First-principles data

When Ga6PAs5 [Cm] (-1.5% biaxial strain in the (001) plane) is calculated with PBE, the volume is 22.7 Å³/atom.

When Y$_2$RuMnO$_6$ [Fm$\bar{3}$m] is calculated with LDA, the spin polarization near the Fermi level is -35.37 % and the largest local spin magnetic moment μ$_{spin}$ is 2.132 μB.

We ran PBEsol on VRuSi [F$\bar{4}$3m] and found that its lowest Γ-point phonon frequency excluding acoustic modes (imaginary reported as negative) is 210.7 cm-1.

When a free-standing 2D crystal of Sb$_2$SeTe$_2$ is calculated with r2SCAN (remark: doubtful), the EA is 4.05 eV.

We ran LDA on PbSi4CGe4 [Imm2] (+3% biaxial strain in the (001) plane) and found that its volume is 20.2 Å³/atom.

When cesium silver indium chloride double perovskite (at 2 GPa) is calculated with PBE, the calculated lowest direct bandgap is 0.933 eV.

We ran LAK on TiGa$_3$N$_4$ [Pm$\bar{3}$m] and found that its average DOS within approximately ±0.2 eV of the Fermi level is 0.279 states/eV per atom.

When YCo$_3$AlSi [P6$_3$/mmc] is calculated with PBE (remark: doubtful), the average DOS within approximately ±0.4 eV of the Fermi level is 0.816 states/eV per atom.

We ran r2SCAN on a free-standing 2D crystal of V$_2$Se$_3$Te and found that its total magnetic moment per atom is 0.33 Bohr magnetons per atom.

We ran r2SCAN on Mg$_4$GeSiO$_8$ [F$\bar{4}$3m] (in the Mg$_4$SnSiO$_8$ lattice) and found that its bulk elastic modulus is 135 GPa.

We ran LDA (VWN) on Ta6GaPb [Pm-3] and found that its average DOS within approximately ±0.2 eV of the Fermi level is 1.422 states/eV per atom.

When Ga$_3$AlO$_6$ [R3] (ε$_{biax}$ = +1.6% in the (0001) plane) is calculated with GFN1-xTB (tight binding), the volume is 10.5 Å³/atom.